Computed values

Q: What does PBEsol give for ThMg$_{34}$B$_{70}$ [P6/m]?
A: The mean atomic volume is 9.6 Å³/atom.